Simulation summary

Crystal; Space group; Case; Theory; Remark; Smallest-magnitude principal component of A(²⁷Al) [MHz]; Principal ²⁷Al hyperfine coupling of second-largest magnitude [MHz]; Principal ²⁷Al hyperfine coupling of largest magnitude [MHz]
alpha-alumina; -; defect pair of carbon at the aluminum position and nitrogen at the oxygen position, charge +1, spin 1/2, about C1 symmetry, nucleus: Al with 5 O at 1.76 to 2.06 Å and 1 N at 2.13 Å, 2.13 Å from the atom with the most spin; HSE06; "this charge is never the stable one; the isotropic part lacks core polarization"; -9.49; -11.1; -11.2
wurtzite AlN; P63mc; As on Al's site, charge -1, spin 1/2, about Cs symmetry, nucleus: Al with 4 N at 1.82 to 1.91 Å, 3.43 Å from the atom with the most spin; HSE06; "this charge is never the stable one; the isotropic part lacks core polarization"; -4.22; -6.90; -7.81